Simulation summary

hydroxylated monoclinic HfO2(001), with 7.6 bridging OH per nm², surface O atom (bonded to 2 Hf, and to Hf of the adsorbate; 0.1 Å below the adsorbate-free surface's top heavy atom; one of 2 alike) beside the adsorbed product of the step O-H* + (O)2Hf(NMe2)2* → (O)3Hf(NMe2)* + HNMe2 (earlier: Hf(NMe2)4 binds at O-H and loses NMe2 as HNMe2, then the grafted group loses NMe2 as HNMe2 to another O-H), coverage 0.95 per nm² by HSE06 ΔSCF on r²SCAN+rVV10 geometries (remark: its lab check passed, but had no case like this; the product may have lower forms) → O 1s binding energy (referenced to the vacuum level of the adsorbate-free surface, calibrated to one measured line) 534.93 eV, O 1s BE shift from the substrate signal -0.38 eV